B3AsO6 in C2/c
functional: DFT (PBEsol)
calculated energy gap: 5.24 eV

Cu(N<sub>2</sub>)(AsF<sub>6</sub>) in P2<sub>1</sub>2<sub>1</sub>2<sub>1</sub>, orthorhombic
functional: r2SCAN+rVV10
ΔH<sub>f</sub>: -1.68 eV per atom

FeCr<sub>3</sub>N<sub>2</sub>(0 0 1) surface in P4/nmm, tetragonal
functional: RPBE
RPBE-calculated hydrogen adsorption energy ΔE_H*: 0.20 eV
RPBE-calculated adsorption energy E<sub>ads</sub> for OH: -0.24 eV
difference in adsorption energy (H minus OH) calculated with the RPBE functional: 0.44 eV

Cu<sub>2</sub>Ga<sub>2</sub>TeS<sub>3</sub> in C2, monoclinic
functional: DFT (r2SCAN)
mean atomic volume: 20.6 Å³/atom